[r2SCAN] Zr3O in C2/m: density = 6.71 g/cm³, crystal binding energy relative to isolated atoms = 6.38 eV per atom, DOS at the Fermi level = 0.683 per eV per atom
[r2SCAN] AlCaSn5 in P-3m1: magnetic moment per atom = 0.00 Bohr magnetons per atom